Computed values

Within HISS, Nb at the Ta position (NbTa) (next to 6 S) in S3SeTaW [#1] (1 in 4) is found to have a density of states within about 0.4 eV of the Fermi level of 0.279 states/eV per atom.
Nb at the Mo position (NbMo) in GaMo6Si [#200] (1 in 24) was studied in DFT-HSE06, where its density of states within about 0.4 eV of the Fermi level equals 0.380 states/eV per atom.
Within r2SCAN+SOC, a neutral Ta vacancy in TaNb6 [I4/mmm] (35-atom cell) is found to have a density of states within about 0.4 eV of the Fermi level of 1.305 states/eV per atom.
Br at the Te position (BrTe) (site 6 of 6) in HfMo3Se2Te6 [#156] (1 in 24) was studied in OFR2, where its density of states within about 0.4 eV of the Fermi level equals 0.231 states/eV per atom.
Within mBEEF, Hg substituting for Cu (site 1 of 2) in Cu3AsS4 [I-42m] (1 in 15) is found to have a density of states within about 0.4 eV of the Fermi level of 0.218 states/eV per atom.
CdCuSc3Si2Zn2 [#38] was studied in WC, where its density of states within about 0.4 eV of the Fermi level equals 0.350 states/eV per atom.
CoNiSi [#62] was studied in DFT-HSE06, where its density of states within about 0.4 eV of the Fermi level equals 0.531 states/eV per atom.
Within DFT-HSE06, Al4In2N3P3 [#1] is found to have a density of states within about 0.4 eV of the Fermi level of 0.063 states/eV per atom.